Simulation summary

Crystal	System	Functional	Remark	ΔE‡ relative to the adsorbed state [eV]	Reverse reaction barrier with the products still adsorbed [eV]	Overall barrier height with desorption, max(E<sub>j</sub> − E<sub>i</sub>) for state j after state i [eV]
α-cristobalite SiO<sub>2</sub>(101) with 4.9 F atoms per nm²	etch step (*O)SiF3 + Cl(g) → *O• + SiClF3(g) (Cl• breaking the last Si-O back bond, from the Si side; once the site has reacted with 2 HF), 1.63 nm² surface cell	r²SCAN+rVV10	this method missed its lab check on barriers; semilocal DFT tends to lower or remove radicals' barriers	1.47	0.31	1.60